Simulation summary

rhombohedral bismuth telluride, interstitial Si, chemical potentials referenced to the elemental phases
functional: r2SCAN+rVV10 with HSE06 band edges
remark: a lower state may be missing; not checked against measurements
formation energy with Fermi level in mid gap: 1.38 eV
most stable charge with Fermi level in mid gap: 2 e

YAG (YAG), Sr-for-Y substitution, chemical potentials referenced to the elemental phases
functional: HSE06
remark: a hybrid suits this metal reservoir poorly; not checked against measurements
formation energy with Fermi level in mid gap: 3.25 eV
most stable charge with Fermi level in mid gap: -1 e
formation energy with Fermi level at valence band top (charge +1): 4.66 eV
formation energy with Fermi level at valence band top (charge -1): 6.39 eV

HfZrO4 in Cmmm, interstitial Mn, with the pure elements as reservoirs
functional: HSE06
remark: a lower state may be missing; a hybrid suits this metal reservoir poorly; not checked against measurements
formation energy with Fermi level in mid gap: -0.25 eV
most stable charge with Fermi level in mid gap: 2 e
formation energy with Fermi level at valence band top (charge +4): -9.63 eV
formation energy with Fermi level at valence band top (charge +3): -8.27 eV
formation energy with Fermi level at valence band top (charge +2): -5.61 eV
formation energy with Fermi level at valence band top (charge +1): -1.46 eV

InAlP2 in P-4m2, Mn-for-In substitution, chemical potentials referenced to the elemental phases
functional: rev-vdW-DF2 with HSE06 band edges
remark: not checked against measurements
formation energy with Fermi level in mid gap: 0.55 eV
most stable charge with Fermi level in mid gap: -1 e

2H-molybdenum ditelluride, interstitial Au, chemical potentials referenced to the elemental phases
functional: rev-vdW-DF2 with HSE06 band edges
remark: a lower state may be missing; not checked against measurements
formation energy with Fermi level in mid gap: 1.70 eV
most stable charge with Fermi level in mid gap: 1 e

MgZnO2 in Pmc21, K-for-Zn substitution, ordered structure, atoms exchanged with the bulk elements
functional: r2SCAN with HSE06 band edges
remark: not converged with the cell's size; not checked against measurements
formation energy with Fermi level in mid gap: 2.81 eV
most stable charge with Fermi level in mid gap: -1 e

BiSbTe3 in P2/m, Si on Bi's site, an ordered alloy, with the pure elements as reservoirs
functional: rev-vdW-DF2 with HSE06 band edges
remark: an unsure finite-size correction; not checked against measurements
formation energy with Fermi level in mid gap: 0.86 eV
most stable charge with Fermi level in mid gap: -1 e

orthorhombic germanium selenide, Bi-for-Ge substitution, chemical potentials referenced to the elemental phases
functional: rev-vdW-DF2 with HSE06 band edges
remark: not checked against measurements
formation energy with Fermi level in mid gap: 0.34 eV
most stable charge with Fermi level in mid gap: 1 e

c-boron nitride, Br-for-N substitution, chemical potentials referenced to the elemental phases
functional: rev-vdW-DF2 with HSE06 band edges
remark: not converged with the cell's size; an unsure finite-size correction; not checked against measurements
formation energy with Fermi level in mid gap: 12.47 eV
most stable charge with Fermi level in mid gap: 2 e

Al7BN8 in Cm, Co-for-Al substitution, ordered alloy, Wyckoff position 4b coordinated by 4 N atoms at 1.90 Å on average, using elemental reservoirs
functional: HSE06
remark: a hybrid suits this metal reservoir poorly; not checked against measurements
formation energy with Fermi level in mid gap: 3.15 eV
most stable charge with Fermi level in mid gap: -1 e
formation energy with Fermi level at valence band top (charge +3): 1.25 eV
formation energy with Fermi level at valence band top (charge +2): 1.71 eV
formation energy with Fermi level at valence band top (charge 0): 3.73 eV
formation energy with Fermi level at valence band top (charge -1): 5.68 eV

InAl3P4 in P-43m, interstitial Ti, ordered structure, atoms exchanged with the bulk elements
functional: r2SCAN with HSE06 band edges
remark: a lower state may be missing; not checked against measurements
formation energy with Fermi level in mid gap: 1.32 eV
most stable charge with Fermi level in mid gap: 1 e

ferroelectric strontium bismuth tantalate, Al-for-Ta substitution, chemical potentials referenced to the elemental phases
functional: r2SCAN with HSE06 band edges
remark: not checked against measurements
formation energy with Fermi level in mid gap: 3.14 eV
most stable charge with Fermi level in mid gap: -2 e

GaAl3P4 in P-43m, Pt on Ga's site, an ordered alloy, with the pure elements as reservoirs
functional: rev-vdW-DF2 with HSE06 band edges
remark: not checked against measurements
formation energy with Fermi level in mid gap: 2.13 eV
most stable charge with Fermi level in mid gap: 0.00 e

zinc-blende ZnS in F-43m, interstitial H, with the pure elements as reservoirs
functional: r2SCAN with HSE06 band edges
remark: not checked against measurements
formation energy with Fermi level in mid gap: 1.43 eV
most stable charge with Fermi level in mid gap: 1 e

zinc-blende boron phosphide in F-43m, Br-for-P substitution, chemical potentials referenced to the elemental phases
functional: r2SCAN with HSE06 band edges
remark: not checked against measurements
formation energy with Fermi level in mid gap: 5.37 eV
most stable charge with Fermi level in mid gap: 1 e

Al2SbAs in P-4m2, Ca on Al's site, an ordered alloy, with the pure elements as reservoirs
functional: rev-vdW-DF2 with HSE06 band edges
remark: not checked against measurements
formation energy with Fermi level in mid gap: 0.28 eV
most stable charge with Fermi level in mid gap: -1 e

cristobalite-like GeSe2 in I-42d, Sr on Ge's site, with the pure elements as reservoirs
functional: rev-vdW-DF2 with HSE06 band edges
remark: not converged with the cell's size; not checked against measurements
formation energy with Fermi level in mid gap: -1.36 eV
most stable charge with Fermi level in mid gap: 0.00 e

Ga3AlP4 in P-43m, Ge on P's site, an ordered alloy, with the pure elements as reservoirs
functional: HSE06
remark: not checked against measurements
formation energy with Fermi level in mid gap: 1.70 eV
most stable charge with Fermi level in mid gap: -1 e
formation energy with Fermi level at valence band top (charge +1): 2.20 eV
formation energy with Fermi level at valence band top (charge 0): 2.36 eV
formation energy with Fermi level at valence band top (charge -1): 2.84 eV

luzonite-type Ga3AlAs4, Se-for-As substitution, ordered structure, atoms exchanged with the bulk elements
functional: r2SCAN with HSE06 band edges
remark: not checked against measurements
formation energy with Fermi level in mid gap: -0.14 eV
most stable charge with Fermi level in mid gap: 1 e

Si2CN4 in Aea2, Ru on Si's site, with the pure elements as reservoirs
functional: r2SCAN with HSE06 band edges
remark: not checked against measurements
formation energy with Fermi level in mid gap: 6.36 eV
most stable charge with Fermi level in mid gap: 0.00 e

cubic strontium titanate in Pm-3m, Ca-for-Ti substitution, chemical potentials referenced to the elemental phases
functional: rev-vdW-DF2 with HSE06 band edges
remark: not checked against measurements
formation energy with Fermi level in mid gap: 4.40 eV
most stable charge with Fermi level in mid gap: -2 e

MgZn3Se4 in P-43m, Sr-for-Mg substitution, ordered structure, atoms exchanged with the bulk elements
functional: rev-vdW-DF2 with HSE06 band edges
remark: not converged with the cell's size; not checked against measurements
formation energy with Fermi level in mid gap: 0.01 eV
most stable charge with Fermi level in mid gap: 0.00 e

rhombohedral YOF in R-3m, interstitial Ag, with the pure elements as reservoirs
functional: HSE06
remark: a lower state may be missing; not checked against measurements
formation energy with Fermi level in mid gap: 4.18 eV
most stable charge with Fermi level in mid gap: 1 e
formation energy with Fermi level at valence band top (charge +1): 0.86 eV
formation energy with Fermi level at valence band top (charge -1): 11.85 eV

rhombohedral Bi2Se3 in R-3m, interstitial Co, with the pure elements as reservoirs
functional: r2SCAN+rVV10 with HSE06 band edges
remark: a lower state may be missing; not checked against measurements
formation energy with Fermi level in mid gap: 0.37 eV
most stable charge with Fermi level in mid gap: 2 e